DFT results

r2SCAN meta-GGA run on monoclinic AgGaTe2 in C2/m, monoclinic finished: mean distance from the Ag site to its 6 nearest neighbours = 2.951 Å
DFT (PBE) run on monoclinic Cs4AgF5 in C2/m, monoclinic finished: mean distance from the Ag site to its 6 nearest neighbours = 3.197 Å
DFT (PBE) run on RbAgBi2O4 in C2 finished: mean distance from the Ag site to its 6 nearest neighbours = 2.934 Å